Computed values

Crystal  System  Functional  a_iso(¹⁴N) [MHz]  Dipolar hyperfine coupling T of ¹⁴N (A∥ = A_iso + 2T) [MHz]  ¹⁴N nuclear quadrupole coupling constant [MHz]  Integrated spin magnetization in the atom's Voronoi volume [electrons]
c-boron nitride  B-on-N antisite defect, charge -1, spin 1/2, about C3v symmetry, nucleus: N with 4 B at 1.55 to 1.57 Å, 2.64 Å from the atom with the most spin, mean of 3 alike  DD-PBE0 on HSE06 geometries  4.85  1.81  0.28  0.025